cubic Cu (copper) [Fm-3m], pair of Ti atoms, each substituting for Cu,, supercell, N_sites = 108 by DFT-r2SCAN (remark: this method missed its lab check on indium's pairs in Cu and Ag; the interaction reaches far, so further shells and periodic images may matter) -> Eb of the most stable configuration found (Eb > 0 for attraction) 0.111 eV
single Ir adatom on a free-standing pristine 1H-MoS2 monolayer by RPBE on r²SCAN+rVV10 geometries (remark: the same calculation in r2SCAN+rVV10 missed its lab check) -> E_sheet + E_free atom − E_sheet+atom at the most stable site 2.45 eV, transition-state energy relative to the isolated atom, for passage through the sheet 1.13 eV
one Pd atom on free-standing pristine monolayer MoS2 in the 1H phase, under 6% biaxial tension by RPBE on r²SCAN+rVV10 geometries (remark: the same calculation in r2SCAN+rVV10 missed its lab check) -> E_sheet + E_free atom − E_sheet+atom at the most stable site 1.87 eV, transition-state energy relative to the isolated atom, for passage through the sheet 0.77 eV
one Ga atom on free-standing graphene with a four-atom hole (one C and its three neighbours) whose 6 rim atoms each carry one H by rev-vdW-DF2 on r²SCAN+rVV10 geometries (remark: the same calculation in r2SCAN+rVV10 missed its lab check) -> E_sheet + E_free atom − E_sheet+atom at the most stable site 1.89 eV, transition-state energy relative to the isolated atom, for passage through the sheet -0.31 eV, energy at the most stable site relative to an adatom on the pristine sheet -0.87 eV, ΔETS for passing through the sheet (ref. adatom on pristine sheet) 0.71 eV
cubic Ir (iridium) [Fm-3m], pair of substitutional aluminum (replacing iridium) and interstitial hydrogen atoms, separated by 4.30 Å, 1 host atom adjacent to both, 6 Ir around H, 108-site supercell by DFT-r2SCAN (remark: not checked against measurements) -> E_bind (> 0 attractive, < 0 repulsive) 0.028 eV
single Cu atom on freestanding 1T-HfS2 monolayer with one S vacancy in the top S layer by RPBE on r²SCAN+rVV10 geometries (remark: the same calculation in r2SCAN+rVV10 missed its lab check) -> E_sheet + E_free atom − E_sheet+atom at the most stable site 2.73 eV, transition-state energy relative to the isolated atom, for passage through the sheet -0.85 eV, energy at the most stable site relative to an adatom on the pristine sheet -0.77 eV, ΔETS for passing through the sheet (ref. adatom on pristine sheet) 1.12 eV
cubic Al (aluminum) [Fm-3m], pair of substitutional tungsten (replacing aluminum) and interstitial nitrogen atoms, separated by 4.29 Å, 1 host atom adjacent to both, 4 Al around N, 108-site supercell by PBEsol on rescaled r²SCAN geometries (remark: not checked against measurements; takes r2SCAN's k-mesh correction, which is too large for this functional; the interaction reaches far, so further shells and periodic images may matter; may not be converged with the k-mesh) -> E_bind (> 0 attractive, < 0 repulsive) 0.152 eV
one Pb atom on free-standing monolayer 1H-WS2 with one W vacancy by r²SCAN+rVV10 (remark: this method missed its lab check) -> E_sheet + E_free atom − E_sheet+atom at the most stable site 3.63 eV, transition-state energy relative to the isolated atom, for passage through the sheet -1.94 eV, most favorable site energy measured from bulk lead -0.53 eV, transition-state energy for passing through the sheet, relative to bulk Pb 1.16 eV, energy at the most stable site relative to an adatom on the pristine sheet -2.68 eV, ΔETS for passing through the sheet (ref. adatom on pristine sheet) -0.99 eV
one Ag atom on suspended graphene bearing a triple-vacancy defect by r²SCAN+rVV10 (remark: this method missed its lab check) -> E_sheet + E_free atom − E_sheet+atom at the most stable site 3.45 eV, transition-state energy relative to the isolated atom, for passage through the sheet -2.24 eV, most favorable site energy measured from bulk silver -0.29 eV, transition-state energy for passing through the sheet, relative to bulk Ag 0.92 eV, energy at the most stable site relative to an adatom on the pristine sheet -3.18 eV, ΔETS for passing through the sheet (ref. adatom on pristine sheet) -1.97 eV
one Ta atom on a free-standing 1H-WSe2 sheet with a WSe3 vacancy complex cut from the top side, three Se neighbours of the missing W being absent by RPBE on r²SCAN+rVV10 geometries (remark: the same calculation in r2SCAN+rVV10 missed its lab check) -> E_sheet + E_free atom − E_sheet+atom at the most stable site 8.82 eV, transition-state energy relative to the isolated atom, for passage through the sheet -8.08 eV, energy at the most stable site relative to an adatom on the pristine sheet -7.63 eV, ΔETS for passing through the sheet (ref. adatom on pristine sheet) -6.89 eV
one Mo atom on free-standing monolayer 1H-WS2 with O in place of one S of the upper face by r²SCAN+rVV10 (remark: this method missed its lab check; a lower state that displaces an atom of the sheet isn't counted) -> E_sheet + E_free atom − E_sheet+atom at the most stable site 1.56 eV, most favorable site energy measured from bulk molybdenum 4.43 eV, energy at the most stable site relative to an adatom on the pristine sheet -0.75 eV
single Rh atom on freestanding monolayer 1H-MoTe2 with a V_Mo defect by r²SCAN+rVV10 (remark: this method missed its lab check) -> E_sheet + E_free atom − E_sheet+atom at the most stable site 8.44 eV, transition-state energy relative to the isolated atom, for passage through the sheet -4.13 eV, most favorable site energy measured from bulk rhodium -2.65 eV, transition-state energy for passing through the sheet, relative to bulk Rh 1.65 eV, energy at the most stable site relative to an adatom on the pristine sheet -5.37 eV, ΔETS for passing through the sheet (ref. adatom on pristine sheet) -1.06 eV
one V atom on free-standing graphene with a Stone-Wales defect by RPBE on r²SCAN+rVV10 geometries (remark: the same calculation in r2SCAN+rVV10 missed its lab check) -> E_sheet + E_free atom − E_sheet+atom at the most stable site 1.76 eV, transition-state energy relative to the isolated atom, for passage through the sheet 0.94 eV, energy at the most stable site relative to an adatom on the pristine sheet -1.10 eV, ΔETS for passing through the sheet (ref. adatom on pristine sheet) 1.60 eV
one Ti adatom on free-standing monolayer 1H-MoS2 with a 21.8° pentagon/heptagon tilt grain boundary (Mo-Mo bonded) by r²SCAN+rVV10 (remark: this method missed its lab check) -> E_sheet + E_free atom − E_sheet+atom at the most stable site 5.78 eV, transition-state energy relative to the isolated atom, for passage through the sheet -4.64 eV, most favorable site energy measured from bulk titanium -0.90 eV, transition-state energy for passing through the sheet, relative to bulk Ti 0.23 eV, energy at the most stable site relative to an adatom on the pristine sheet -3.33 eV, ΔETS for passing through the sheet (ref. adatom on pristine sheet) -2.20 eV
one Ta atom on a perfect, vacancy-free 1T-PtS2 ML sheet (freestanding) by HSE06+rVV10 on r²SCAN+rVV10 geometries (remark: the same calculation in r2SCAN+rVV10 missed its lab check; may not be converged) -> E_sheet + E_free atom − E_sheet+atom at the most stable site 7.70 eV, transition-state energy relative to the isolated atom, for passage through the sheet -4.57 eV
single Mg atom on free-standing ML 1H-MoSe2 with one empty Se column by RPBE on r²SCAN+rVV10 geometries (remark: the same calculation in r2SCAN+rVV10 missed its lab check) -> E_sheet + E_free atom − E_sheet+atom at the most stable site 0.70 eV, transition-state energy relative to the isolated atom, for passage through the sheet 1.66 eV, energy at the most stable site relative to an adatom on the pristine sheet -0.68 eV, ΔETS for passing through the sheet (ref. adatom on pristine sheet) 1.67 eV